Simulation summary

Crystal  Space group  System  Method  Remark  Result
NaNiF3  Cmcm  neutral F vacancy (site 2 of 2), 30-atom cell  r2SCAN  not the ground state  total magnetic moment per cell 11 Bohr magnetons; largest local spin magnetic moment μ_spin 1.756 Bohr magnetons
Tl2CrFeF6  I4/mmm  Zn substituting for Tl, 1 in 6  PBEsol  -  total magnetic moment per cell 23.03 Bohr magnetons; largest local spin magnetic moment μ_spin 3.270 Bohr magnetons
V₅O₁₂  P1, triclinic  neutral vanadium vacancy defect (Va_V) (site 4 of 5), 34-atom host supercell  r2SCAN+rVV10  doubtful: the cell, or its vacuum, may be too small for this result  total magnetic moment per cell 3 Bohr magnetons; largest local spin magnetic moment μ_spin 1.860 Bohr magnetons
Y₂H₂BrI₃  P3m1, trigonal  neutral hydrogen vacancy defect (v_H) (site 1 of 2), 32-atom host supercell  r2SCAN+D3(BJ)  -  total magnetic moment per cell 1.002 Bohr magnetons; largest local spin magnetic moment μ_spin 0.169 Bohr magnetons
YbMnSb2  P4/nmm  neutral Mn-on-Sb antisite (4-fold site), 32-atom cell  PBEsol+SOC  doubtful; 4f moments left out  total magnetic moment per cell 2.762 Bohr magnetons; largest local spin magnetic moment μ_spin 3.375 Bohr magnetons; maximum on-site orbital magnetic moment (absolute value) 0.057 Bohr magnetons
Hf2TiGeO8  Pmmm  neutral O vacancy (next to 1 Hf and 2 Ti), 36-atom cell  PBEsol  doubtful: the moment doesn't fit the electron count, so bands are partly filled on this k-mesh  total magnetic moment per cell 0.778 Bohr magnetons; largest local spin magnetic moment μ_spin 0.290 Bohr magnetons
Pt₇Ag₂  P3̄1m, trigonal  nickel-on-platinum substitution (Ni_Pt) (next to 6 Ag and 6 Pt), site fraction 1/21  PBEsol  doubtful  total magnetic moment per cell 0.932 Bohr magnetons; largest local spin magnetic moment μ_spin 0.603 Bohr magnetons
ZrVSi₂O₇  C2, monoclinic  neutral hydrogen interstitial (Hᵢ), 33-atom host supercell  r2SCAN  -  total magnetic moment per cell 8 Bohr magnetons; largest local spin magnetic moment μ_spin 2.442 Bohr magnetons
In₅GaP₃As₃  Cm, monoclinic  neutral arsenic vacancy defect (v_As) (site 2 of 3), 36-atom host supercell  HSE06  doubtful  total magnetic moment per cell 0.250 Bohr magnetons; largest local spin magnetic moment μ_spin 0.028 Bohr magnetons
InGa₇P₈  I4̄m2, tetragonal  germanium-on-phosphorus substitution (Ge_P) (next to 4 Ga), site fraction 1/16  r2SCAN  doubtful  total magnetic moment per cell 0.222 Bohr magnetons; largest local spin magnetic moment μ_spin 0.039 Bohr magnetons
Pb₄SSe₃  P4/mmm, tetragonal  neutral selenium-on-lead antisite defect (Se_Pb) (next to 4 S and 2 Se), 32-atom host supercell  PBEsol  doubtful  total magnetic moment per cell 0.117 Bohr magnetons; largest local spin magnetic moment μ_spin 0.045 Bohr magnetons
Ca₃Ga₂O₆  I4/mmm, tetragonal  nitrogen-on-oxygen substitution (N_O) (2-fold site), N doping level: 4.17%  r2SCAN+D3(BJ)-ATM  -  total magnetic moment per cell 1 Bohr magnetons; largest local spin magnetic moment μ_spin 0.646 Bohr magnetons
Ga6AlP3As4  Cm  neutral As vacancy (site 1 of 4), 42-atom cell  HSE06  doubtful  total magnetic moment per cell 1 Bohr magnetons
Y₃ScO₆  R3̄, rhombohedral  vanadium-on-scandium substitution (site 1 of 2), site fraction 1/4  PBEsol  -  total magnetic moment per cell 2 Bohr magnetons; largest local spin magnetic moment μ_spin 1.516 Bohr magnetons
CaCo₆Sb₄  P6̄m2, hexagonal  lead-on-antimony substitution (Pb_Sb) (9-fold site), site fraction 1/12  HSE06  doubtful  total magnetic moment per cell 25.23 Bohr magnetons; largest local spin magnetic moment μ_spin 1.682 Bohr magnetons
CsNiF₃  R3m, rhombohedral  neutral nickel vacancy defect (v_Ni) (site 2 of 2), 30-atom host supercell  r2SCAN+rVV10  -  total magnetic moment per cell 4 Bohr magnetons; largest local spin magnetic moment μ_spin 2.121 Bohr magnetons